Calculated properties

* GaBiCa$_{2}$O$_{6}$ (space group P2$_{1}$/c), lanthanum substituting for calcium: hybrid DFT (HSE06) (remark: further charges may be stable) donor level (+/0) above E$_{v}$ 2.72 eV, donor level (+/0) below E$_{c}$ 0.02 eV